Calculated properties

We ran MACE-MPA-0 (machine-learned potential) on Zr$_{2}$Ag$_{3}$Ge (Pmm2, #25) (on the lattice of Zr2Zn3Ge) and found that its lowest optical phonon at the zone centre (negative if imaginary) is -54.78 cm⁻¹.
We ran DFT-PBEsol on Ti$_{3}$TaC (Pm-3m, #221) and found that its lowest optical phonon at the zone centre (negative if imaginary) is 160.8 cm⁻¹.